First-principles data

[DFT (LDA)] a bilayer of SnSSe (S-Sn-Se from the bottom) on SnSe2 sliding from AbC AcB to AbC BaC stacking, sites lettered from the bottom, anions in capitals, strained to a common lattice (remark: not checked against measurements; the LDA lacks long-range dispersion): interlayer binding energy (in AbC BaC stacking) = 13.03 meV/Å²